When cubic Co2Cr3O12 (No. 198) is calculated with DFT (r2SCAN), the shear modulus of elasticity is 52 GPa and the tensile modulus is 130 GPa.